DFT results

bixbyite In2O3 (Ia-3), N on O's site, neutral, 1 unpaired electron / DFT-r2SCAN / N–In distance (4th nearest In atom) 2.44 angstrom / k_stretch(N–In) for the 4th nearest In -0.1 eV/Å²